First-principles data

amorphous In-Ga-O with In:Ga = 3:1, O atom (bonded to 3 In at 2.05 to 2.12 Å), pristine structure from quench run 5
functional: LAK on r²SCAN geometries
remark: such values missed their lab check; a learned potential made the glass
quadrupole coupling C_Q of ¹⁷O: 4.14 MHz

Al(C2H5)Cl adsorbed on the Al-terminated NiAl(100) surface
functional: r²SCAN+rVV10//rev-vdW-DF2
remark: the same calculation in rev-vdW-DF2 missed its lab check
formation energy (against Al(s), CH4(g), HCl(g) and H2(g)): -1.24 eV

bare Co(0001), reaction F* + SiMe3* → SiMe3F (ligand's removal by a reducing agent's fragment; following SiMe3F → SiMe3* + F*; the grafted Si is bonded to three Co of the surface), 0.84 nm² cell
functional: rev-vdW-DF2//r²SCAN+rVV10
remark: not checked against measurements; a lower path may exist; its electronic state is in doubt
reverse barrier (from the adsorbed products): 1.32 eV

amorphous Ta2O5 with 4.7 OH per nm², Al atom (in C3H8AlO2; bonded to 2 O, and to 2 O of the surface) of the adsorbed product of the step O-AlMe(OiPr)* + H2O → O-Al(OH)(OiPr)* + CH4 (earlier: AlMe2(OiPr) monomer binds at O-H and loses Me as CH4), coverage 0.79 per nm²
functional: HSE06 ΔSCF on r²SCAN+rVV10 geometries
remark: its lab check passed, but had no case like this; one small patch, and a learned potential made the glass; the surface is metastable, as it has a lower form; its calibration, in a metal, may not carry over; the product may have lower forms
core-level Al 2p3/2 binding energy (from the vacuum level of the adsorbate-free surface, calibrated to one measured line): 78.56 eV

formation of neutral [Cd(H3SiO4)(OH)(H2O)4] and H⁺ from the [Cd(H3SiO4)(H2O)5]⁺ cation in water, ligand, in any protonation state: silicate
functional: LC-ωPBE-D3(BJ)/SMD//B3LYP-D4 with no outer waters and a literature proton hydration energy
remark: the same calculation in ωB97M-V/SMD missed its lab check; the method's mean absolute error on like measurements is 4.1 log units
pKa at 25 °C: 13.0

otherwise H-terminated (110) face of diamond, reaction SiH3* → SiH2* + H* (decomposition of an adsorbed fragment; the group's H moves to a surface C atom that is bonded to its site) at two bonded surface atoms (C-SiH3 and bare C), A_cell = 1.07 nm²
functional: r²SCAN+rVV10
remark: the reference surface relaxed to a lower form
zero-point correction to the activation barrier: -0.08 eV
zero-point correction to the reaction energy: 0.08 eV

the reaction Si2Cl6* → SiCl2SiCl3* + Cl* on Si-terminated PtSi(011) (axes b < a < c) precovered with 3.8 CH2CHCH2 per nm², 1.58 nm² cell
functional: harmonic transition-state theory on RPBE//rev-vdW-DF2
remark: the barrier may be too high, as the path starts above the reactants' lowest state; the barrier may be too low, as DFT didn't follow the whole path; may be too fast, as any rise to the separated fragments isn't counted
log10 of the reaction probability per collision from the gas (300 °C, if the layer doesn't block it): -18.3

amorphous SiO2 between W(110) electrodes with 1.8 more O per nm², O atom (bonded to 1 Si at 1.66 Å and 3 W at 2.12 to 2.34 Å; 2.8 Å from the defect's centre; 1.5 Å outside the electrode's outer plane) at interstitial O (1.2 Å outside the electrode's outer plane) in a stack
functional: r²SCAN
remark: one small model of the interface; the stack has a lower, rebuilt form
Bader charge of O (ground state): -1.48 e